First-principles data

Formula	Space group	Method	Calculated bandgap energy [eV]
cubic Rb3SbBr6	Fm-3m	r2SCAN	3.16